{"formula": "CdIn₂GeN₄", "sg": "#121", "xc": "DD-r2SCANH with spin-orbit coupling", "Eg^dir − Eg (DD-r2SCANH) [eV]": 0.00}
{"formula": "NaZr₂₇Bi₁₈N₁₈", "sg": "#156", "xc": "r2SCAN", "magnetic moment per atom [μB per atom]": 0.00}
{"formula": "Ga₂Al₄O₉", "sg": "#165", "xc": "r2SCAN", "r2SCAN electronic dielectric constant": 3.35}
{"formula": "CsBaTi₅NbBi₄Sb₄", "sg": "#42", "xc": "r2SCAN+rVV10", "magnetic moment per atom [μB per atom]": 0.00}